DFT results

| Formula | Case | Functional | Remark | Lower bound on log10(r_uptake on Cu(111) / r_uptake on SiOCH) at 150 °C | Upper limit of log10(R_Cu(111)/R_SiOCH) for uptake at 150 °C |
|---|---|---|---|---|---|
| bare Cu(111) versus methylated amorphous SiO2 (a model of SiOCH), with 2.8 Si-CH3 and 1.4 OH per nm² | initial uptake of bis(ethylcyclopentadienyl)ruthenium after the inhibitor pivalic acid (100 Pa; a full layer wherever it stays), precursor at 10 Pa | transition-state theory on r2SCAN+rVV10 (no better than guessing on published processes) | this method missed its lab check on sticking probabilities; first steps on ideal surfaces, not a film's selectivity; one patch of a glass that a learned potential made; the limits are for a further step that takes 1 s or no time; the slab may have a lower form; this approach missed its lab check on selectivity; uptake on Cu(111) is rough; uptake on SiOCH may be too high | -2.1 | 1.9 |